First-principles data

HSE06 on r2SCAN geometries gives a Ga atom (bonded to 4 O; 2.76 Å from the defect) at an O vacancy holding two H (charge 0; as two H on metals; the missing O was bonded to 3 In and 1 Zn; nearest metals Zn at 1.9 Å, In at 2.2 Å, In at 2.2 Å, In at 2.3 Å and Zn at 3.0 Å) in InGaZnO4 (amorphous) (remark: such values missed their lab check; a learned potential made the glass) a NQCC C_Q for Ga-71 of -19.1 MHz.
HSE06 on r2SCAN geometries gives a Ga atom (bonded to 6 O at 1.93 to 2.24 Å) in amorphous Ga2O3 (defect-free, quenched sample 2) (remark: such values missed their lab check; a learned potential made the glass) a NQCC C_Q for Ga-71 of -10.4 MHz.
HSE06 on r2SCAN geometries gives a Ga atom (bonded to 5 O; 3.91 Å from the defect) at an O vacancy (charge 0; the missing O was bonded to 2 In, 1 Ga and 1 Zn; nearest metals In at 1.4 Å, Ga at 1.6 Å, In at 2.5 Å, Zn at 2.6 Å and Ga at 3.7 Å) in amorphous 1:3:2 indium-gallium-zinc oxide (remark: such values missed their lab check; a learned potential made the glass; the sign means little, as η is near 1) a NQCC C_Q for Ga-71 of -11.2 MHz.